r2SCAN run on Pb6SSe2Te3 in P1, tellurium-site arsenic (As_{Te}) (site 2 of 3), 1 in 6 (remark: doubtful: it includes the strain energy of another functional's geometry) finished: substitution energy = 1.24 eV
r2SCAN run on SrAuSbSe3 in P21/m, La substituting for Sr, 1 in 4 finished: substitution energy = -0.52 eV
r²SCAN+D3(BJ)+SOC run on GaB2P3 in P3m1, gallium-site zinc (Zn_{Ga}) (site 1 of 2), 1 in 8 finished: substitution energy = -0.03 eV
r²SCAN+D3(BJ)-ATM run on D022 VPd3, vanadium-site niobium (Nb_{V}), 1 in 8 (remark: doubtful: it includes the strain energy of another functional's geometry) finished: substitution energy = -0.85 eV
r2SCAN run on face-centered cubic elemental rhodium, substitutional aluminum (Al_{Rh}), 1 in 27 finished: substitution energy = -1.93 eV
PBEsol run on Co2Al5 in P6_3/mmc, aluminum-site ruthenium (Ru_{Al}) (next to 6 Al and 6 Co), 1 in 20 finished: substitution energy = 0.97 eV
r²SCAN+D3(BJ) run on CaGe2O5 in P-1, C substituting for O (site 1 of 5), 1 in 20 finished: substitution energy = 7.62 eV
r²SCAN+rVV10 run on LaFeCN in P4/nmm, iron-site gallium (Ga_{Fe}), 1 in 8 (remark: doubtful: the cells may be in different spin or electronic states, so their differences needn't come from the stated change) finished: substitution energy = -0.80 eV
LDA run on CaCuO2 in P4/mmm, Si substituting for Cu, 1 in 8 (remark: doubtful: it includes the strain energy of another functional's geometry) finished: substitution energy = -4.11 eV
WC run on Ti3Nb2C4 in C2/m, carbon-site silicon (Si_{C}) (next to 1 Nb and 5 Ti), 1 in 12 (remark: doubtful: it includes the strain energy of another functional's geometry) finished: substitution energy = 3.13 eV
PBEsol run on Ti4RuAlN2 in P-6m2, Sn substituting for Ru, 1 in 4 (remark: doubtful) finished: substitution energy = -0.34 eV
r2SCAN run on MgCo6P4 in P-6m2, phosphorus-site arsenic (As_{P}) (9-fold site), 1 in 12 finished: substitution energy = 1.46 eV
MACE-MPA-0+D3(BJ) (machine-learned potential) run on MgV4S8 in F-43m, sulfur-site tellurium (Te_{S}) (4-fold site), 1 in 32 finished: substitution energy = 1.08 eV
r2SCAN run on RhPd3Te6 in R3, tellurium-site bromine (Br_{Te}) (site 2 of 2), 1 in 18 finished: substitution energy = -0.19 eV
BLYP run on MgGa2SnAs4 in I-42m, gallium-site cadmium (Cd_{Ga}), 1 in 10 (remark: doubtful: it includes the strain energy of another functional's geometry) finished: substitution energy = 0.77 eV
PBEsol run on L12 PtNi3, platinum-site copper (Cu_{Pt}), 1 in 8 finished: substitution energy = 0.44 eV
LDA run on RbAgO2 in Pmmm, N substituting for O, 1 in 16 (remark: doubtful: it includes the strain energy of another functional's geometry) finished: substitution energy = 3.56 eV
optPBE-vdW run on Cs2PdTe2 in Pbam, palladium-site gold (Au_{Pd}), 1 in 8 finished: substitution energy = 0.69 eV
HSE06 run on PtCoO2 in R-3m, cobalt-site indium (In_{Co}), 1 in 7 finished: substitution energy = 1.35 eV
r2SCAN run on SnSi9 in Cm, In substituting for Si (site 4 of 5), 1 in 45 (remark: doubtful) finished: substitution energy = 0.95 eV
WC run on SrPd2Bi in R-3m, bismuth-site phosphorus (P_{Bi}), 1 in 8 (remark: doubtful: it includes the strain energy of another functional's geometry) finished: substitution energy = -0.27 eV
LDA run on thortveitite-type scandium pyrosilicate, silicon-site indium (In_{Si}), 1 in 8 (remark: doubtful: it includes the strain energy of another functional's geometry) finished: substitution energy = 7.20 eV
SOGGA run on pentamolybdenum trisilicide in C2/c, molybdenum-site hafnium (Hf_{Mo}) (15-fold site), 1 in 20 finished: substitution energy = -0.64 eV
PBEsol run on RbKSb2S4 in C2, antimony-site germanium (Ge_{Sb}) (site 2 of 2), 1 in 8 finished: substitution energy = 0.59 eV